{"compound": "Nb4PbGaC2", "space_group": "P-6m2", "method": "PET-MAD-S 1.6 (machine-learned potential)", "elastic stiffness constant C44 [GPa]": 82.71, "Hill-averaged Poisson ratio": 0.298, "vL (polycrystal) [km/s]": 5.218, "shear sound speed (polycrystalline) [km/s]": 2.799, "Debye temperature (elastic) [K]": 372.9}
{"compound": "TiNbMn2", "space_group": "P4/mmm", "method": "SevenNet-0 (machine-learned potential)", "elastic stiffness constant C44 [GPa]": 20.13, "Hill-averaged Poisson ratio": 0.405, "vL (polycrystal) [km/s]": 6.048, "shear sound speed (polycrystalline) [km/s]": 2.414, "Debye temperature (elastic) [K]": 339.6}
{"compound": "MnFe11Ag4Pd2Ni2", "space_group": "I4mm", "method": "PET-OMat-S (machine-learned potential)", "elastic stiffness constant C44 [GPa]": 69.53, "Hill-averaged Poisson ratio": 0.319, "vL (polycrystal) [km/s]": 4.218, "shear sound speed (polycrystalline) [km/s]": 2.173, "Debye temperature (elastic) [K]": 304.5}
{"compound": "Cs2NbVS4", "space_group": "P-6m2", "method": "r2SCAN", "elastic stiffness constant C44 [GPa]": 39.59, "Hill-averaged Poisson ratio": 0.234, "vL (polycrystal) [km/s]": 5.087, "shear sound speed (polycrystalline) [km/s]": 2.996, "Debye temperature (elastic) [K]": 352.6}
{"compound": "In5Ga2N7", "space_group": "R3m", "method": "SG4", "elastic stiffness constant C44 [GPa]": 47.83, "Hill-averaged Poisson ratio": 0.326, "HV (empirical estimate) [GPa]": 8.580, "vL (polycrystal) [km/s]": 5.716, "shear sound speed (polycrystalline) [km/s]": 2.904, "Debye temperature (elastic) [K]": 399.3}
{"compound": "Sc4HfTaCo6", "space_group": "I4/mmm", "method": "SevenNet-0 (machine-learned potential)", "elastic stiffness constant C44 [GPa]": 25.13, "Hill-averaged Poisson ratio": 0.405, "vL (polycrystal) [km/s]": 4.504, "shear sound speed (polycrystalline) [km/s]": 1.798, "Debye temperature (elastic) [K]": 245.0}
{"compound": "CoCuP", "space_group": "F-43m", "method": "PBEsol", "elastic stiffness constant C44 [GPa]": 70.82, "Hill-averaged Poisson ratio": 0.354, "vL (polycrystal) [km/s]": 6.173, "shear sound speed (polycrystalline) [km/s]": 2.936, "Debye temperature (elastic) [K]": 429.4}
{"compound": "CuSbN2", "space_group": "I-42d", "method": "PET-OMAD-S (machine-learned potential)", "elastic stiffness constant C44 [GPa]": 49.19, "Hill-averaged Poisson ratio": 0.381, "vL (polycrystal) [km/s]": 5.184, "shear sound speed (polycrystalline) [km/s]": 2.275, "Debye temperature (elastic) [K]": 324.1}
{"compound": "B4P3As", "space_group": "R3m", "method": "PET-OMat-S+D3(BJ) (machine-learned potential)", "elastic stiffness constant C44 [GPa]": 132.1, "Hill-averaged Poisson ratio": 0.139, "HV (empirical estimate) [GPa]": 21.73, "vL (polycrystal) [km/s]": 9.671, "shear sound speed (polycrystalline) [km/s]": 6.262, "Debye temperature (elastic) [K]": 894.9}
{"compound": "Ge2CuS3", "space_group": "P-3m1", "method": "PET-OMAD-S (machine-learned potential)", "elastic stiffness constant C44 [GPa]": 21.61, "Hill-averaged Poisson ratio": 0.375, "vL (polycrystal) [km/s]": 4.862, "shear sound speed (polycrystalline) [km/s]": 2.173, "Debye temperature (elastic) [K]": 285.2}
{"compound": "Hf4CrN5", "space_group": "R-3m", "method": "PET-OMat-S (machine-learned potential)", "elastic stiffness constant C44 [GPa]": 166.1, "Hill-averaged Poisson ratio": 0.264, "vL (polycrystal) [km/s]": 5.872, "shear sound speed (polycrystalline) [km/s]": 3.328, "Debye temperature (elastic) [K]": 494.9}
{"compound": "Mn3Co4Ga", "space_group": "P4/mmm", "method": "SevenNet-l3i5 (machine-learned potential)", "elastic stiffness constant C44 [GPa]": 134.3, "Hill-averaged Poisson ratio": 0.203, "vL (polycrystal) [km/s]": 4.548, "shear sound speed (polycrystalline) [km/s]": 2.775, "Debye temperature (elastic) [K]": 402.6}